crystal  symmetry  case  method  result
Ba2TeF2  I4/mmm  holes  HSE06 + spin-orbit coupling  Seebeck coefficient α for a doping density of 1e+18/cm³ at 300 K 539 uV/K; Seebeck coefficient α for a doping density of 1e+19/cm³ at 300 K 342 uV/K; Seebeck coefficient α for a doping density of 1e+20/cm³ at 300 K 151 uV/K; Seebeck coefficient α for a doping density of 1e+21/cm³ at 300 K 101 uV/K
Zn(NH₃)CO₃  Pna2₁  CB electrons  r2SCAN + spin-orbit coupling  Seebeck coefficient α for a doping density of 1e+18/cm³ at 300 K -431 uV/K; Seebeck coefficient α for a doping density of 1e+19/cm³ at 300 K -238 uV/K; Seebeck coefficient α for a doping density of 1e+20/cm³ at 300 K -82 uV/K
Pb4TiO6  Cc  holes  r2SCAN + spin-orbit coupling  Seebeck coefficient α for a doping density of 1e+18/cm³ at 300 K 675 uV/K; Seebeck coefficient α for a doping density of 1e+19/cm³ at 300 K 477 uV/K; Seebeck coefficient α for a doping density of 1e+20/cm³ at 300 K 281 uV/K; Seebeck coefficient α for a doping density of 1e+21/cm³ at 300 K 92 uV/K
NbYSrBaO₆  P1̄  hole carriers  HSE06 + spin-orbit coupling  Seebeck coefficient α for a doping density of 1e+18/cm³ at 300 K 779 uV/K; Seebeck coefficient α for a doping density of 1e+19/cm³ at 300 K 580 uV/K; Seebeck coefficient α for a doping density of 1e+20/cm³ at 300 K 383 uV/K; Seebeck coefficient α for a doping density of 1e+21/cm³ at 300 K 194 uV/K
MgCrO₄ (magnesium chromate(VI))  Cmcm  hole carriers  r2SCAN + spin-orbit coupling  Seebeck coefficient α for a doping density of 1e+18/cm³ at 300 K 632 uV/K; Seebeck coefficient α for a doping density of 1e+19/cm³ at 300 K 434 uV/K; Seebeck coefficient α for a doping density of 1e+20/cm³ at 300 K 243 uV/K; Seebeck coefficient α for a doping density of 1e+21/cm³ at 300 K 102 uV/K
Zr2FePtSb2  I-42d  electrons  HSE06 + spin-orbit coupling  Seebeck coefficient α for a doping density of 1e+18/cm³ at 300 K -629 uV/K; Seebeck coefficient α for a doping density of 1e+19/cm³ at 300 K -432 uV/K; Seebeck coefficient α for a doping density of 1e+20/cm³ at 300 K -246 uV/K; Seebeck coefficient α for a doping density of 1e+21/cm³ at 300 K -102 uV/K
SrBa₂S₃  Immm  CB electrons  HSE06 + spin-orbit coupling  Seebeck coefficient α for a doping density of 1e+18/cm³ at 300 K -498 uV/K; Seebeck coefficient α for a doping density of 1e+19/cm³ at 300 K -303 uV/K; Seebeck coefficient α for a doping density of 1e+20/cm³ at 300 K -128 uV/K; Seebeck coefficient α for a doping density of 1e+21/cm³ at 300 K -31 uV/K
V₃LaO₉  C222₁  hole carriers  r2SCAN + spin-orbit coupling  Seebeck coefficient α for a doping density of 1e+18/cm³ at 300 K 714 uV/K; Seebeck coefficient α for a doping density of 1e+19/cm³ at 300 K 516 uV/K; Seebeck coefficient α for a doping density of 1e+20/cm³ at 300 K 318 uV/K; Seebeck coefficient α for a doping density of 1e+21/cm³ at 300 K 127 uV/K